Computed values

Ti2BN in Cmcm
functional: HSE06
electronic density of states near the Fermi level (within about 0.2 eV): 0.227 states/eV per atom

HgSTe4Zn4 in I-4
functional: Stillinger-Weber (force field)
Voigt–Reuss–Hill shear modulus: 25.26 GPa
polycrystalline Young's modulus (Hill): 67.44 GPa
elastic modulus C11: 101.0 GPa
elastic modulus C12: 52.66 GPa
elastic modulus C13: 53.72 GPa
elastic modulus C33: 91.03 GPa